We ran LAK with a full core hole on r2SCAN geometries on an O atom (of a hydroxyl; neighbours Ga at 1.89 Å (which has 4 O), Ga at 1.92 Å (4 O); H at 0.982 Å; 0.98 Å from the defect) at interstitial H (charge +1; as a hydroxyl; nearest metals Ga at 2.4 Å, Ga at 2.5 Å, Ga at 2.6 Å, Zn at 2.9 Å and Zn at 3.1 Å) in amorphous gallium-zinc oxide (1:1 Ga:Zn) (spectral broadening 1 eV, measured ZnO peak used as the energy calibration standard) (remark: not checked against measurements; a learned potential made the glass; includes a lasting rearrangement of the glass) and found that its O K-edge absorption cross section at the 1st of 2 peaks is 1.52 Mb and its σ_peak (O K-edge, 2nd of 2 peaks) is 1.27 Mb. We ran optB86b-vdW on r2SCAN geometries on a Co atom occupying a Ni lattice site (Co(Ni)) in trinickel silicide (space group Pm-3m) (remark: not checked against measurements) and found that its dissolution energy of Co with elemental bulk Co and Ni as reference states is 0.35 eV. We ran r²SCAN on the As–As complex (As(Si)–As(Si)) in silicon (spin magnetic moments of 1 and 0 μB in charge states +1 and 0, respectively) (remark: it has rearranged away from the named sites; the pair isn't bound at some charges; one vibration describes it poorly; such values missed their lab check) and found that its Huang–Rhys factor in charge state +1, starting from the geometry of charge state 0 is 48, its effective harmonic phonon energy of the q = +1 potential energy curve in the +1/0 configuration coordinate diagram is 14 meV, its Huang–Rhys factor in charge state 0, starting from the geometry of charge state +1 is 1.6 and its effective harmonic phonon energy of the q = 0 potential energy curve in the +1/0 configuration coordinate diagram is 9 meV. We ran r2SCAN+rVV10 on wurtzite AlN with Mg and Zr substituting for 25% and 25% of all cations, respectively, and successively filling neighboring (0001) planes (mechanically free, Al24Mg12Zr12N48 cell, homogeneous polarity inversion along the layered hexagonal pathway) (remark: this method missed its lab check; real films switch at far lower fields) and found that its intrinsic coercive field from the maximum slope of the switching path, forward is 11.3 MV/cm and its intrinsic coercive field from max. dE/dP along the path, backward switching is 11.3 MV/cm. We ran rev-vdW-DF2//r2SCAN+rVV10 on the etch step (*N)2(*NH)SiCl + HCl(g) + H2O(g) → (*N)2SiCl2···*NH2 + H2O(g) (HCl adding across the Si-N back bond (to *NH), with H2O as the proton's relay) on β-Si3N4(0001) slab covered with 6.0 Cl/nm² and 6.0 NH/nm² (in-plane cell area of 1.50 nm²) (remark: not checked against measurements; the by-product is still bonded) and found that its E(adsorbed products) − E(separated reactants) is 1.38 eV and its desorption energy of the gas-phase product is 0.27 eV. We ran HSE on F occupying the oxygen site in amorphous 1:3:6 In-Ga-Zn oxide (oxygen position formerly bound to one gallium (1.82 Å) and two zinc atoms (1.87, 1.94 Å)) (remark: a learned potential made the glass; not checked against measurements; one site in one model) and found that its Fermi level, counted upwards from the conduction band minimum, at which the ion takes two electrons and parts into a neutral O vacancy and a distant ion (charge +1) is -0.09 eV. We ran PBE0-D3(BJ)//ωB97X-D3(BJ) on the gas-phase protolysis WCl4F + HF → WCl3F2 + HCl (remark: the same calculation in ωB97M-V missed its lab check on activation energies; strong spin-orbit coupling is left out) and found that its enthalpy of the doublet transition state relative to the separated reactants at 298 K is -1.2 kJ/mol. When an In atom (bonded to 5 O; 3.00 Å from the defect) at interstitial H (charge -1; as a hydroxyl; nearest metals Zn at 2.4 Å, In at 2.8 Å, In at 2.9 Å, In at 3.0 Å and In at 3.1 Å) in amorphous indium-zinc oxide (2:1 In:Zn) is calculated with HSE06 on r2SCAN geometries (remark: such values missed their lab check, which had only other elements; a learned potential made the glass; metals trap two of the electrons, and in HSE06 such forms are almost never as stable as charge +1), the ¹¹⁵In quadrupolar coupling constant C_Q is 402 MHz. We ran r2SCAN ΔSCF on r2SCAN+rVV10 geometries on a C atom (bonded to 3 H and O; one of 4 alike) of intact adsorbed Zr(OMe)4 on α-Al2O3 (0001) (hydroxylated, bridging OH: 15.3 nm⁻²) (adsorbate coverage of 0.73 per nm²) (remark: not checked against measurements) and found that its core-level C 1s binding-energy shift (relative to C bonded to 3 H and O in gaseous Zr(OMe)4) is -1.77 eV, its initial-state part of the C 1s shift (relative to C bonded to 3 H and O in gaseous Zr(OMe)4) is -0.93 eV and its final-state (screening) part of the C 1s shift (relative to C bonded to 3 H and O in gaseous Zr(OMe)4) is -0.84 eV. We ran r2SCAN+rVV10//rev-vdW-DF2 on the reaction Cu(Me-amd)* → Cu(CH3NC(CH3)NCH2)* + H* on Al-terminated θ-CuAl2(001) precovered with 2.2 Me-amd per nm² (1.83 nm² cell, Me-amd: N,N'-dimethylacetamidinate) (remark: the same calculation in rev-vdW-DF2 missed its lab check on clean surfaces' barriers; the layer has a lower arrangement that the search missed; the surface itself rearranges; the layer rearranges into a higher form than its reference, and a lower one may exist; any barrier to entering the layer is left out) and found that its apparent activation energy relative to the gas-phase reactant is -2.73 eV. When a vanadium atom occupying a Zr lattice site in monoclinic zirconia (q = 0, S = 1/2, approximately C1 symmetry) is calculated with DD-PBE0 on HSE06 geometries, the total spin population on the O atoms is -0.01 electrons, the total spin population on the V atoms is 1.00 electrons and the total spin population on the Zr atoms is 0.01 electrons. When a regular Si atom (as a self-trapping site) near the interface of HfO2/SiO2 on Si(110) (0.2 Å into the amorphous HfO2 from interface 3, the second interface of SiO2 with HfO2, at a site bonded to 4 O) is calculated with HSE (remark: one site in one model; shallow levels aren't counted), the stable defect charge state q from VBM to CBM of Si is 0.00 e. When the reaction Hf(HN(CH3)2)(N(CH3)2)3(NH2)* → Hf(N(CH3)2)3(NH2)* + HN(CH3)2* on Hf/N-terminated HfN(100) is calculated with harmonic transition-state theory on rev-vdW-DF2 (remark: this method missed its lab check on barriers), the log₁₀ of the forward rate constant k_f (s⁻¹) at 200 °C is 5.5, the log₁₀ of the forward rate constant k_f (s⁻¹) at 300 °C is 6.8, the log₁₀ of the forward rate constant k_f (s⁻¹) at 400 °C is 7.7 and the log10 of the backward rate constant in site⁻¹ s⁻¹ at 300 °C and unit coverages is -0.9. We ran HSE on the vacancy–H complex (V(Ga)–H(i)) in monoclinic gallium oxide (Ga site in a shell of 4 O, mean radius 1.84 Å, charge states +1 and 0 with net moments of 1 μB and 2 μB respectively, the +1 state being metastable) (remark: may be a broken-symmetry spin state; one charge is never the lowest (negative U); the spin is unsure; the carrier's state changes on the way, so the curve is extrapolated; such barriers missed their lab check, and real ones can be far lower) and found that its activation barrier for capture of an electron at charge +1, Marcus model is 0.86 eV. We ran rev-vdW-DF2 on the reaction Ru(PhEt)(chd)* → Ru(cyclo[CH2CHCHCHCHCH])(PhEt)* + H* on Ru(10-15) precovered with 1.2 PhEt per nm² (1.69 nm² cell, PhEt: ethylbenzene, chd: 1,3-cyclohexadiene) and found that its length of the breaking C-H bond in the transition state is 1.56 Å, its ν‡ (magnitude of the imaginary frequency, fixed slab) is 908 cm-1, its Q_ads^TS (Bader, net) is -0.91 e and its ZPVE correction to the forward barrier height is -0.16 eV. When one N2 molecule in amorphous-phase LaAlO3 (at the transition state in the bottleneck of one simulation cell, centered 1.47 Å from the nearest atom of the unperturbed glass, shortest contact N···O 2.46 Å) is calculated with r2SCAN+rVV10 (remark: a learned potential made the glass; bonds of the glass change; the gas only turns or shifts at the saddle; one of the path's saddles is unconfirmed, so the barrier may be too low; a lower path may be missing), the atoms-in-molecules (AIM) net molecular charge is -0.21 e, the molecular bond distance d_mol is 1.123 Å, the maximum displacement magnitude among the glass matrix atoms is 1.60 Å, the energy cost of deforming the glass is 2.66 eV and the locked-in strain energy following removal of the guest species is 0.21 eV. We ran DD-PBE0 on HSE06 geometries on the P–O complex (P(C)–O(i)) in 4H-silicon carbide (space group P63mc) (4H polytype, charge 0, spin 1/2, on the quasi-cubic site of C, about C1 symmetry, nucleus: C with 4 Si at 1.87 to 1.89 Å, 4.44 Å from the atom with the most spin) (remark: this charge is never the stable one; probably depends on the cell's size; sensitive to the k-mesh) and found that its carbon-13 contact hyperfine coupling is 36.9 MHz, its axial component b of the carbon-13 hyperfine tensor (A∥ = a + 2b) is 0.55 MHz and its site spin magnetisation (Voronoi-cell integration) is 0.012 electrons. We ran r2SCAN with half a core hole on an O atom (neighbours Ga at 1.81 Å (which has 4 O), Zn at 1.95 Å (4 O), In at 2.04 Å (5 O)) in amorphous multicomponent oxide with In, Ga and Zn cations in a mole ratio of 2:1:1 (defect-free, melt-quenched sample 5, broadened by 1 eV, energy scale aligned to the experimental peak of ZnO) (remark: not checked against measurements; a learned potential made the glass) and found that its O K-edge absorption cross section at the 1st of 4 peaks is 0.75 Mb, its σ_peak (O K-edge, 2nd of 4 peaks) is 1.00 Mb, its O K-edge NEXAFS cross section at the 3rd of 4 maxima is 0.87 Mb and its O K-edge absorption cross section at the 4th of 4 peaks is 0.76 Mb. When the reaction Ni(CH2CHCH2)2* → Ni(CH2CHCH2)* + CH2CHCH2* on Ni/Si-terminated NiSi(111) precovered with 7.8 Ni per nm² (1.16 nm² cell) is calculated with optB88-vdW//rev-vdW-DF2 (remark: the same calculation in rev-vdW-DF2 missed its lab check on clean surfaces' barriers; an adsorbed state may be short-lived; the barrier may be far too high, as the path may not begin at the reactant's lowest pose), the activation energy (E_a) relative to the adsorbed reactant state is 0.45 eV. We ran optB88-vdW//rev-vdW-DF2 on OH(ads) on CH2CHCH2-precovered Rh(211) with a CH2CHCH2 areal density of 2.8 × 10^14 cm⁻² (A = 1.07 nm²) (remark: the same calculation in rev-vdW-DF2 missed its lab check on clean surfaces) and found that its ΔE_f [H2O(g)/H2(g) reference] is -0.33 eV and its adsorption energy penalty vs. the clean surface (positive = weaker binding) is 0.29 eV. We ran HSE on O-deficient site (V_O) with added N close to the a-SiO2/a-InGaZnO4 interface (in the amorphous InGaZnO4, 3.1 Å away from interface 2) (remark: one site in one model; not checked against measurements) and found that its E_b(N) at constant q = +1 (vs. free N atom, E_b > 0 means bound) is 3.19 eV, its E_b(N) at constant q = 0 (vs. free N atom, E_b > 0 means bound) is 3.71 eV and its detachment energy of nitrogen as a free atom when the Fermi level lies at the conduction band edge of amorphous InGaZnO4 is 4.48 eV. We ran r2SCAN on HSE06 geometries on C on O's site next to Nb on Hf's site in monoclinic HfO2 (space group P21/c) (charge 0, spin 1/2, on the O site with 4 Hf at a mean 2.20 Å, about C1 symmetry, nucleus: Nb with 6 O at 1.95 to 2.30 Å and 1 C at 2.00 Å, part of the defect, 2.0 Å from the atom with the most spin) (remark: not checked against measurements; this charge is never the stable one) and found that its ⁹³Nb quadrupole coupling constant e²Qq/h is 97.1 MHz. We ran r2SCAN ΔSCF on r2SCAN+rVV10 geometries on a Mo atom (bonded to 2 O and 2 Cl, and to F of the surface) of intact adsorbed MoO2Cl2 on AlN(0001), with three F for every four top Al atoms (coverage 1.00 per nm²) (remark: its lab check passed, but had no case like this; the slab has an unscreened polarization field; the slab's own field lowers the top's lines by roughly 0.55 eV against the substrate's; its calibration, in a metal, may not carry over; a bond of the surface opens; less sure, as electrons probably drifted into a level that the hole pulls down; functionals disagree widely; less sure for a transition metal in a compound) and found that its Mo 3d5/2 BE (vs. E_vac of the adsorbate-free surface, one-point calibration to experiment) is 239.87 eV. When a Cr atom occupying a Zn lattice site (Cr(Zn)) in MgZn3Se4 (space group P-43m) (ordered alloy) is calculated with HSE (remark: this method missed its lab check), the highest stable charge state is 1 e and the lower end of the stable charge-state range is -1 e. We ran a mean-field microkinetic model on rev-vdW-DF2 (worse than guessing on published processes) on thermal ALD of Cu on Cu(111) using Cu(hfac)(cod) followed by H2 (doses: 10 Pa for 2 s then 100 Pa for 10 s, with 5 s purges, cod: 1,5-cyclooctadiene, hfac: hexafluoroacetylacetonate) (remark: this model missed its lab check; the precursor already loosens a ligand as it lands; the model has no sink for the precursor's carbon, so any that stays limits growth; self-limited growth, with solid C favoured) and found that its net per-cycle Cu growth at 300 °C is 3.0 atoms/nm². When monoclinic (P21/c) ZrO2 with La on 6.25% of the cation sites and compensating vacancies on 1.56% of the O sites (clamped to the polar phase's (001) plane at +1% biaxial strain, in its own lowest orientation, one quasi-random Zr30La2O63 cell) is calculated with HSE06 on r2SCAN+rVV10 geometries (remark: not checked against measurements), the total energy relative to the ferroelectric orthorhombic (Pca2_1) film is -30.1 meV per formula unit. We ran HSE on interstitial Ir in α-quartz SiO2 (space group P3221) (charge 0, spin 1/2, about C1 symmetry, nucleus: Si with 4 O at 1.64 to 2.03 Å and 1 Ir at 2.25 Å, 2.25 Å from the atom with the most spin) (remark: the isotropic part lacks core polarization) and found that its smallest-magnitude principal value of the ²⁹Si hyperfine tensor is 33.0 MHz, its median-magnitude eigenvalue of A(²⁹Si) is 33.9 MHz and its ²⁹Si HF tensor principal value A_ii (largest in magnitude) is 35.9 MHz. When the reaction HCl(g) → HCl(surface, split or whole) on H-terminated 2×1 diamond(100) surface (one H per dimer atom) carrying 1.0 adsorbed HCl per nm² (cell area 1.01 nm²) is calculated with RPBE//r2SCAN+rVV10 (remark: r2SCAN+rVV10 missed its lab check on metals; a rebuilt layer, which a real surface needn't reach), the integral reaction energy at this coverage, averaged from zero coverage is 1.80 eV. We ran r²SCAN on tetragonal P42/nmc Hf0.5Zr0.5O2 with Sr substituting 6.25% of the cation sites and charge-compensating vacancies on 3.12% of the O sites (epitaxially strained to the (001) plane of the polar phase at 0% biaxial strain, in its own lowest-energy orientation, single Hf15Zr15Sr2O62 SQS) (remark: the same calculation in r2SCAN+rVV10 missed its lab check; the tetragonal cell is distorted, and is tetragonal only on average) and found that its total energy relative to the ferroelectric orthorhombic (Pca2_1) film is -4.1 meV per formula unit. When Cd-substituted γ-InSe (R3m, 6.25% Cd on the In site, 1.1×10²¹ cm⁻³) (bulk layered host, neutral dopants in periodic supercell geometry at the site neighboring 3 Se and 1 In (bottom half of the layer in z), lattice held at undoped r2SCAN+rVV10 values, site sym. 3m, w/o SOC) is calculated with TASK on r2SCAN+rVV10 geometries (remark: not checked against measurements; another form is close in energy, and other methods may prefer it), the distance of E_F below the VB edge (undoped host, equal number of holes, jellium countercharge) is 0.481 eV. We ran PBEsol ΔSCF on r2SCAN+rVV10 geometries on a C atom (in C4H12NSi; bonded to 3 H and Si) of reacted SiMe3(NMe2) (split into C4H12NSi (on Ta), CH2 (on Ta) and H (on Ta)) on bare θ-TaN(0001), ending in Ta (coverage 1.12 per nm²) (remark: not checked against measurements; the surface is metastable, as it has a lower form; other products may be lower) and found that its core-level C 1s binding-energy shift (relative to C bonded to 3 H and Si in gaseous SiMe3(NMe2), after adding the adsorbate-free surface's work function) is -0.52 eV. We ran r2SCAN+rVV10 on a shorted capacitor of wurtzite Al0.86B0.14N (0001) between Si-ended CoSi2(111) electrodes (8 cation planes thick, ordered alloy with zigzag chains of the rarer cation, fluorite-type CoSi2 strained to fit the film, abrupt single-domain model, planes counted from the interface that the polarization points away from) (remark: not checked against measurements; the electrode is strained by up to 7.1%; an electrode reconstructed) and found that its out-of-plane polar offset Δz(cation–anion) at cation plane 7 is 0.57 Å and its out-of-plane polar offset Δz(cation–anion) at cation plane 8 is 0.58 Å.